Computed values

Q: What does HSE06 hybrid DFT give for BaPdGa in P-6m2?
A: The incompressibility is 44 GPa.

Q: What does PET-OMat-S (machine-learned potential) give for ordered Cd0.8Mg0.2S in R3m?
A: The incompressibility is 54 GPa.

Task: estimate the PET-OMAD-S (machine-learned potential) result for Al5N3PAs in Imm2.
Answer: incompressibility 133 GPa

Q: What does rVV10 give for W2Mo2Te7Se in Pm?
A: The incompressibility is 41 GPa.